r2SCAN run on monoclinic FeMgPrCaO₆ in P2₁, No. 4 finished: bulk modulus K = 157 GPa